Simulation summary

[DFT-r2SCAN] Sr3CaSn4O12 (Pm): static permittivity = 16.1
[DFT-r2SCAN] Li4SrP2 (R-3m): static permittivity = 14.7
[PBEsol+U] MnFeTi2O6 (P1): static permittivity = 23.3
[DFT-r2SCAN] CsLi2BS3 (Pnma): static permittivity = 7.6
[r2SCAN+U and HSE06] BaCo2(P2O7)2 (P-1): static permittivity = 9.3
[DFT-r2SCAN] Y2TiMoO8 (I-4): static permittivity = 17.1
[r2SCAN+U and HSE06] Ba2FeUO6 (Fm-3m): static permittivity = 25.4
[r2SCAN+rVV10 and PBEsol+U] CrPSe3S (C2/m): static permittivity = 11.8
[DFT-r2SCAN] CaMg2S3 (P-3m1): static permittivity = 13.8
[DFT-r2SCAN] PtSnSe (P213): static permittivity = 29.0
[DFT-r2SCAN] scheelite-type NaTcO4: static permittivity = 7.5
[DFT-r2SCAN] MgP2 (Pna21): static permittivity = 8.5